With harmonic transition-state theory on r²SCAN+rVV10//rev-vdW-DF2, we obtain for the reaction Al(C2H5)2* + Ti(CH3)Cl3* → Al(C2H5)2Cl* + Ti(CH3)Cl2* on Al-terminated γ-TiAl(110) (remark: the same calculation in rev-vdW-DF2 missed its lab check on barriers; the energy of spin polarization is rev-vdW-DF2's; the slab's lower magnetic state isn't used; a reactant or product has no intact minimum) a log10 of the reverse reaction rate per site in s⁻¹ at unit coverages and 300 °C of 9.4.
With harmonic transition-state theory on RPBE//rev-vdW-DF2, we obtain for the reaction Al(EtCp)I2* → Al(EtCp)I* + I* on Al/Co-terminated CoAl(110) (remark: the barrier may be far too high, as the path may not begin at the reactant's lowest pose) a log10 of the reverse reaction rate per site in s⁻¹ at unit coverages and 300 °C of 1.9 and a common logarithm of the reaction probability per molecule striking the surface from the gas at 300 °C of -0.3.
With harmonic transition-state theory on optB88-vdW//rev-vdW-DF2, we obtain for the reaction SiCl3I* → SiCl3* + I* on Si-terminated TaSi2(10-12) (remark: the same calculation in rev-vdW-DF2 missed its lab check on barriers; the surface itself rearranges) a log10 of the reverse reaction rate per site in s⁻¹ at unit coverages and 300 °C of -1.7.
With harmonic transition-state theory on RPBE//rev-vdW-DF2, we obtain for the elementary step SiHCH3* + * → SiCH3* + H* on Ru(0001) a log10 of the reverse reaction rate per site in s⁻¹ at unit coverages and 300 °C of 11.1.
With harmonic transition-state theory on RPBE//rev-vdW-DF2, we obtain for the reaction C2H6* → 2 CH3* on Si-terminated hexagonal MoSi2(10-11) (remark: only an estimate, as no saddle converged) a log10 of the reverse reaction rate per site in s⁻¹ at unit coverages and 300 °C of -10.3 and a common logarithm of the reaction probability per molecule striking the surface from the gas at 300 °C of -23.5.
With harmonic transition-state theory on RPBE//rev-vdW-DF2, we obtain for the reaction Al(hfac)(CH3)2* → Al(CH3)2* + hfac* on Al-terminated θ-CuAl2(001) (hfac: hexafluoroacetylacetonate) (remark: the surface itself rearranges) a log10 of the reverse reaction rate per site in s⁻¹ at unit coverages and 300 °C of 8.4.
Calculations on the reaction Mo((CH3)3CN)2(N(CH3)2)2(NH)* + H* → Mo((CH3)3CN)2(N(CH3)2)(NH)* + HN(CH3)2* on Mo/N-terminated β-Mo2N(001) with harmonic transition-state theory on optB88-vdW//rev-vdW-DF2 (remark: the same calculation in rev-vdW-DF2 missed its lab check on barriers; the program warned about an electronic state) yield a log10 of the reverse reaction rate per site in s⁻¹ at unit coverages and 300 °C of -13.8.
Calculations on the reaction SiCl3N(CH3)2* → SiCl2N(CH3)2* + Cl* on Si-terminated TiSi(210) (axes b < c < a) with harmonic transition-state theory on RPBE//rev-vdW-DF2 yield a log10 of the reverse reaction rate per site in s⁻¹ at unit coverages and 300 °C of -2.5 and a common logarithm of the reaction probability per molecule striking the surface from the gas at 300 °C of -14.9.
Calculations on the reaction H2* → 2 H* on Mo(110) precovered with 8.9 Cl per nm² (1.12 nm² cell) with harmonic transition-state theory on r²SCAN+rVV10//rev-vdW-DF2 (remark: the same calculation in rev-vdW-DF2 missed its lab check on clean surfaces' barriers; the layer rearranges into a higher form than its reference, and a lower one may exist) yield a log10 of the reverse reaction rate per site in s⁻¹ at unit coverages and 300 °C of 4.5.
With harmonic transition-state theory on rev-vdW-DF2, we obtain for *Mo(PF3)5 → *Mo(PF3)4 + *PF3 on the Si-terminated (110) facet of Mo3Si (remark: this method missed its lab check on barriers) a log10 of the reverse reaction rate per site in s⁻¹ at unit coverages and 300 °C of -3.8.
With harmonic transition-state theory on optB88-vdW//rev-vdW-DF2, we obtain for the reaction Nb(N(CH3)2)* → Nb* + N(CH3)2* on Si-terminated NbSi2(10-12) (remark: the same calculation in rev-vdW-DF2 missed its lab check on barriers; the surface itself rearranges) a log10 of the reverse reaction rate per site in s⁻¹ at unit coverages and 300 °C of 6.2.
With harmonic transition-state theory on RPBE//rev-vdW-DF2, we obtain for the reaction SiBr2I2* → SiBrI2* + Br* on Si-terminated C49-TiSi2(021) (axes a < c < b) (remark: the surface itself rearranges; an adsorbate has partly split; the path may rise further; only an estimate, as no saddle converged) a log10 of the reverse reaction rate per site in s⁻¹ at unit coverages and 300 °C of 4.8.
With harmonic transition-state theory on rev-vdW-DF2, we obtain for Al(CH3)3* → Al(CH3)2* + CH3* on the Al/Sc-terminated Al3Sc(111) surface with 16.4 preadsorbed Al atoms/nm² (A = 1.16 nm²) (remark: this method missed its lab check on clean surfaces' barriers; the surface itself rearranges; the layer rearranges into a lower form than its reference; an adsorbed state may be short-lived; only an estimate, as no saddle converged) a log10 of the reverse reaction rate per site in s⁻¹ at unit coverages and 300 °C of 9.3.
With harmonic transition-state theory on optB88-vdW//rev-vdW-DF2, we obtain for CNH(ads) → NH(ads) + C(ads) on mixed-terminated (Co/Si) CoSi(100) (remark: the same calculation in rev-vdW-DF2 missed its lab check on barriers; the surface itself rearranges) a log10 of the reverse reaction rate per site in s⁻¹ at unit coverages and 300 °C of 2.5.
Calculations on the surface reaction Si2H6_ads + F_ads → SiH3SiH2_ads + HF_ads on Si-terminated Mo5Si3(110) with harmonic transition-state theory on optB88-vdW//rev-vdW-DF2 (remark: the same calculation in rev-vdW-DF2 missed its lab check on barriers; an earlier saddle may be higher; a reactant or product has no intact minimum) yield a log10 of the reverse reaction rate per site in s⁻¹ at unit coverages and 300 °C of 6.1.
With harmonic transition-state theory on optB88-vdW//rev-vdW-DF2, we obtain for the reaction Pt(CH3)2* + H* → Pt(CH3)* + CH4* on Si-terminated PtSi(011) (axes b < a < c) (remark: the same calculation in rev-vdW-DF2 missed its lab check on barriers; a much lower path may exist) a log10 of the reverse reaction rate per site in s⁻¹ at unit coverages and 300 °C of 0.9.
With harmonic transition-state theory on RPBE//rev-vdW-DF2, we obtain for scission of SiCl3F* into SiCl2F* and Cl* on the (011) face of IrSi terminated by Si (axes b < a < c) a log10 of the reverse reaction rate per site in s⁻¹ at unit coverages and 300 °C of -8.5 and a common logarithm of the reaction probability per molecule striking the surface from the gas at 300 °C of -15.9.
Calculations on the reaction WOI2* → WI2* + O* on W(110) with harmonic transition-state theory on r²SCAN+rVV10//rev-vdW-DF2 (remark: the same calculation in rev-vdW-DF2 missed its lab check on barriers; a bond is so stretched that an adsorbate may be little more than its pieces; further bonds break past the saddle) yield a log10 of the reverse reaction rate per site in s⁻¹ at unit coverages and 300 °C of -1.1.
Calculations on the elementary step RhH(PF3)* + * → Rh(PF3)* + H* on Rh(111) with harmonic transition-state theory on r²SCAN+rVV10//rev-vdW-DF2 (remark: the same calculation in rev-vdW-DF2 missed its lab check on barriers; the slab's lower magnetic state isn't used) yield a log10 of the reverse reaction rate per site in s⁻¹ at unit coverages and 300 °C of 13.0.
Calculations on the dissociation of SiCl3OC(CH3)(CHC(CH3)(O))* into SiCl2OC(CH3)(CHC(CH3)(O))* and Cl* on Si-terminated RhSi(011) (MnP structure, b < a < c setting) with harmonic transition-state theory on optB88-vdW//rev-vdW-DF2 (remark: the same calculation in rev-vdW-DF2 missed its lab check on barriers) yield a log10 of the reverse reaction rate per site in s⁻¹ at unit coverages and 300 °C of -6.4 and a common logarithm of the reaction probability per molecule striking the surface from the gas at 300 °C of 0.0.
With harmonic transition-state theory on rev-vdW-DF2, we obtain for *Ta(CH3)Cl4 → *TaCl4 + *CH3 on the Al-terminated (110) facet of Al3Ta (remark: this method missed its lab check on barriers; the program warned about an electronic state) a log10 of the reverse reaction rate per site in s⁻¹ at unit coverages and 300 °C of 0.1.
With harmonic transition-state theory on optB88-vdW//rev-vdW-DF2, we obtain for SiH3OC(CH3)(CHC(CH3)(O))(a) → acac(a) + SiH3(a) on CoSi2 (110) with Co/Si termination (acac: acetylacetonate) (remark: the same calculation in rev-vdW-DF2 missed its lab check on barriers; it probably has a faster way to split) a log10 of the reverse reaction rate per site in s⁻¹ at unit coverages and 300 °C of -0.7 and a common logarithm of the reaction probability per molecule striking the surface from the gas at 300 °C of 0.0.
With harmonic transition-state theory on RPBE//rev-vdW-DF2, we obtain for the elementary step SiHI3* + * → SiI3* + H* on Cu(111) (remark: it probably has a faster way to split; no saddle was found on the path; further bonds break past the saddle) a log10 of the reverse reaction rate per site in s⁻¹ at unit coverages and 300 °C of 3.9 and a common logarithm of the reaction probability per molecule striking the surface from the gas at 300 °C of -9.9.
With harmonic transition-state theory on RPBE//rev-vdW-DF2, we obtain for SiF2* → SiF* + F* on Si/Ti-terminated Ti5Si3(0001) (remark: its magnetic state may differ from rev-vdW-DF2's; the program warned about an electronic state; the barrier may be too low, as DFT didn't follow the whole path) a log10 of the reverse reaction rate per site in s⁻¹ at unit coverages and 300 °C of 4.5 and a common logarithm of the reaction probability per molecule striking the surface from the gas at 300 °C of 0.0.